Computed values

| crystal | case | functional | remark | result |
|---|---|---|---|---|
| Co substituting for Sc at the coincidence interface of Al3Sc(111) with N-terminated TiN(111) | one solute atom per 0.87 nm², matched at 1:4 surface cells, rotated by 0°, TiN strained by -3.4% and -3.4% | RPBE | not checked against measurements; an idealized interface, with no sites tried inside the TiN; the solute relaxes over 1 Å off that site | solute segregation energy to the energetically preferred site from a substitutional site in bulk Al$_{3}$Sc (negative if bound) -0.69 eV |
| Co in place of Sc at the Al$_{3}$Sc(111) / TaN(0001) (WC-type, Ta-terminated) coincidence interface | substituting for Sc 1.4 Å from the interface plane, one solute atom per 0.87 nm², matched at 1:4 surface cells, rotated by 0°, TaN strained by -1.6% and -1.6% | DFT (r2SCAN) | not checked against measurements; an idealized interface, with no sites tried inside the TaN | solute segregation energy, referenced to a substitutional site in bulk Al$_{3}$Sc (negative values favour segregation) -0.68 eV |
| Mn-for-Sc substitution at the Al$_{3}$Sc(111)‖3C-SiC(111) (Si-terminated) coincidence interface | most compressed Sc site, solute density 1/1.16 nm⁻², coincidence cell 4:13, twist 13.9°, ε(SiC) = 4.1%, 4.1% | DFT (r2SCAN) | not checked against measurements; an idealized interface, with no sites tried inside the SiC | solute segregation energy, referenced to a substitutional site in bulk Al$_{3}$Sc (negative values favour segregation) -1.41 eV |
| Ru substituting for Al at the coincidence interface of Al3Sc(111) with Ru(0001) | in place of the most compressed Al, solute density 1 per 0.87 nm², commensurate at 3:13 surface cells, rotated through 16.1°, Ru lattice strained by 2.7% and 2.7% | DFT (r2SCAN) | not checked against measurements; an idealized interface, with no sites tried inside the Ru | solute segregation energy, referenced to a substitutional site in bulk Al$_{3}$Sc (negative values favour segregation) 0.63 eV |
| Ru on the Sc site at the coincidence interface between Al$_{3}$Sc(111) and O-terminated α-quartz SiO$_{2}$(0001) | 0.87 nm² of interface per solute atom, surface cell ratio 3:4, relative rotation 30°, residual SiO$_{2}$ strain 1.7% / 1.7% | DFT-PBEsol | not checked against measurements; an idealized interface, with no sites tried inside the SiO2; the partner has distorted; a lower structure may exist; the solute relaxes over 1 Å off that site | solute segregation energy to the energetically preferred site from a substitutional site in bulk Al$_{3}$Sc (negative if bound) -0.79 eV |
| Co substituting for Al at the Σ5 (310)[001] symmetric tilt grain boundary in L12 Al3Sc | substituting on the most open Al site, one solute atom per 1.06 nm² | DFT (r2SCAN) | not checked against measurements | solute segregation energy, referenced to a substitutional site in bulk Al$_{3}$Sc (negative values favour segregation) -0.10 eV |